Crystal; Space group; Theory; Colour CIELAB (L*); Colour CIELAB (a*); Colour CIELAB (b*); Colour CIELAB (C*)
MgZrRh; P4/nmm; DFT (r2SCAN); 78; -1; -4; 4
Pd2Pt5Bi; Pbam; DFT (r2SCAN); 84; 0.00; 3; 4
Zn2In3Ga9; Immm; DFT (r2SCAN); 95; 0.00; 0.00; 0.00
CaMg9Ga3; C2/m; DFT (r2SCAN); 91; 0.00; 0.00; 0.00
IrPtZn6; Fmmm; DFT (r2SCAN); 83; 3; 4; 5
CaLa2Cu2Al7; R-3m; DFT (r2SCAN); 84; 0.00; 0.00; 0.00
BiSc6Se2S3; C2/m; DFT (r2SCAN); 67; 3; 8; 9
Ni3Sb2Se2; C2/m; DFT (r2SCAN); 78; -1; 4; 4
La2Mg4RhPt; Amm2; DFT (r2SCAN); 80; -2; 2; 3
Ca2Rh3In; R-3m; DFT (r2SCAN); 85; -4; 10; 11
Na2HfSnTe4; P2/m; r2SCAN+rVV10; 64; 2; -2; 3
TiPd3In; C2/c; DFT (r2SCAN); 78; 2; 0.00; 2
Ca2Ag4In5; Immm; DFT (r2SCAN); 86; -1; 2; 2
Ta3Nb4In; P4/mmm; DFT (r2SCAN); 80; -1; 10; 10
LaRh2SnP; P4/nmm; DFT (r2SCAN); 73; 1; 1; 1
CaLaPd2Zn2; P-3m1; DFT (r2SCAN); 80; 3; 7; 7
SrCaRh4; F-43m; DFT (r2SCAN); 86; -3; 10; 10
Hf4CuC2; Cmcm; DFT (r2SCAN); 70; 3; 4; 5
Ag5SnSe5; C2/m; DFT (r2SCAN); 62; 1; -2; 2
Mg3InAl; Pnma; DFT (r2SCAN); 94; 0.00; 0.00; 0.00
ScGaTe2; R-3m; r2SCAN+rVV10; 74; -1; -2; 2
Zr2NiRhCu2In2; P-4m2; DFT (r2SCAN); 73; 3; -3; 4
HfNi2Al5; I4/mmm; DFT (r2SCAN); 76; 0.00; 3; 3
BaCuMgTe3; Cmcm; r2SCAN+rVV10; 50; -4; -12; 13